[LDA] alpha-PbO in P4/nmm: calculated widest gap in the density of states around EF = 1.184 eV, calculated HOMO-LUMO gap = 1.184 eV; vs experimental value: band gap 1.9 eV (tetragonal, indirect)
[HSE06] trigonal Y3PdIn2Al3 in P31m, #157, neutral Pd_{Y} defect, 27-atom supercell: near-Fermi-level density of states (DOS, window half-width ≈ 0.4 eV) = 0.329 states/eV per atom
[LDA] orthorhombic VOBr2 in Immm, #71, nanosheet, thickness of 2 layers: near-Fermi-level density of states (DOS, window half-width ≈ 0.2 eV) = 0.516 states/eV per atom, spin polarisation near the Fermi level = 99.84 %, maximum atom-resolved spin moment = 1.194 μB
[HSEsol] tetragonal WCu4Al3(110) surface in P4/mmm, #123, 7.8-Å-thick slab: calculated band gap = 0.0 eV
[SOGGA11] rhombohedral ordered In0.2Ga0.8As0.4Sb0.6 in R3m, #160: near-Fermi-level density of states (DOS, window half-width ≈ 0.4 eV) = 0.042 states/eV per atom
[r2SCAN+rVV10] BaScAgS2Se in Cmcm: calculated band gap = 1.4 eV
[r2SCAN+D3(BJ)] rhombohedral HfPt2S6 in R-3, #148, nanosheet, thickness of 3 layers: calculated band gap = 1.5 eV
[HSE06] rhombohedral KScSe2 in R-3m, #166: calculated widest gap in the density of states around EF = 2.324 eV, calculated HOMO-LUMO gap = 2.324 eV
[HSE06] trigonal Ga2B4As3Sb3 in P3m1, #156, Si_{B} defect (site 3 of 4), 1-in-12 replacement: calculated widest gap in the density of states around EF = 0.721 eV, calculated HOMO-LUMO gap = 0.000 eV
[HSE06] orthorhombic LiHZnCO4 in Pmn21, #31: unit-cell parameter a = 3.355 Å, length of lattice vector b = 5.310 Å, c-axis length = 9.516 Å
[PBEsol] monoclinic ordered PbS0.5Se0.25Te0.25(100) surface in C2/m, #12, 21.1-Å-thick slab: ionization energy = 5.2 eV
[PET-OMat-S (machine-learned potential)] trigonal AuAg4In(11-20) surface in P3m1, #156, 8.9-Å-thick slab: surface energy = 0.6 J m⁻²
[MS1] β-ZnC2O4, Cd_{Zn} defect, 1-in-4 replacement (remark: doubtful: it includes the strain energy of another functional's geometry): energy of substitution = 0.6 eV
[r2SCAN] trigonal Cs2LaLuS4 in P-3m1, #164, Hf_{La} defect, 1-in-4 replacement: unit-cell parameter a = 4.090 Å, c-axis length = 16.11 Å, mean distance between the dopant and its 6 nearest neighbours = 2.613 Å, volume change per atom = -3.734 %
[r2SCAN] orthorhombic CaTi2O4 in Cmcm, #63, Bi_{Ca} defect, 1-in-6 replacement: unit-cell parameter a = 3.095 Å, length of lattice vector b = 9.695 Å, c-axis length = 10.10 Å, mean distance between the dopant and its 6 nearest neighbours = 2.378 Å, volume change per atom = 1.346 %
[PBEsol] trigonal RbLiGeF6(11-20) surface in P312, #149, 5.2-Å-thick slab: surface energy = 0.3 J m⁻²
[AM05] RuCoGaGe in F-43m, (110) surface, 4.2 Å film (remark: doubtful: it includes the strain energy of another functional's geometry): surface energy = 1.7 J m⁻²
[PBEsol] rhombohedral Be6NiZn(11-20) surface in R-3m, #166, 7.3-Å-thick slab: surface energy = 1.8 J m⁻²
[PBEsol] In2GaTeSe2, neutral V_{Ga} defect (next to 1 In, 2 Se and 1 Te) in a sheet, 36-atom simulation cell, with respect to the elemental phases: formation energy = 1.9 eV
[LDA] trigonal ordered Hg0.25Zn0.75Se0.25Te0.75 in P3m1, #156, I_{Te} defect (next to 1 Hg and 3 Zn), 1-in-12 replacement: calculated HOMO-LUMO gap = 0.000 eV
[LDA] trigonal ordered In0.25Ga0.75Te0.75S0.25 in P3m1, #156, neutral V_{Ga} defect (site 2 of 3), 32-atom supercell (remark: doubtful): net spin magnetic moment per cell = 0.000 μB, maximum atom-resolved spin moment = 0.000 μB
[PBEsol] orthorhombic Zr6C2O in Pnnm, #58 (remark: without LO-TO splitting): maximum zone-center phonon frequency (no LO-TO splitting) = 563 1/cm
[PBEsol] tetragonal Zr8Sn in I4/mmm, #139: elastic tensor component C33 = 123.3 GPa, elastic tensor component C44 = 63.42 GPa, Hill-averaged Poisson ratio = 0.334, polycrystalline longitudinal sound velocity = 4.661 km s⁻¹, transverse sound velocity vt of the polycrystalline aggregate = 2.328 km s⁻¹, Debye temperature from elastic constants = 277.6 K
[HSE06] CaCu4Zn2, (101)-oriented film, thickness ≈ 8 Å, indices referred to the ordered cell, Au substituted for the outermost Cu: work function Φ = 4.6 eV